thermal ALD of HfSi on Si-terminated HfSi(210) (axes b < c < a) from Hf(CH3)2Cp2, then SiH4, then H2, doses: 10 Pa for 2 s then 100 Pa for 10 s then 100 Pa for 10 s, with 5 s purges by a mean-field microkinetic model on optB88-vdW//rev-vdW-DF2 (worse than guessing on published processes) (remark: this model missed its lab check; the model has no sink for the precursor's carbon, so any that stays limits growth; no growth of HfSi, with solid SiC favoured; that may be false, as this functional puts deposition too far uphill) -> net areal density of Hf atoms added per cycle at 100 °C 0.00 atoms/nm², net areal density of Si atoms added per cycle at 100 °C 0.00 atoms/nm², net areal density of Hf atoms added per cycle at 200 °C 0.00 atoms/nm², net areal density of Si atoms added per cycle at 200 °C 0.00 atoms/nm², net areal density of Hf atoms added per cycle at 300 °C 0.00 atoms/nm², net areal density of Si atoms added per cycle at 300 °C 0.00 atoms/nm²